Calculated properties

With optB86b-vdW, we obtain for MoSSe bilayer in the midpoint stacking of AbA BcB and AbA CaC, layers S-Mo-Se (lower) and Se-Mo-S (upper) counted from the bottom (under a vertical pressure of 4 GPa, sites lettered from the bottom, anions in capitals) (remark: not checked against measurements; sensitive to the choice of valence shells) a total energy (enthalpy under pressure) referenced to AbA BcB stacking of 38.78 meV per unit cell and an interlayer gap Δz between the interfacial atomic planes of 2.979 Å.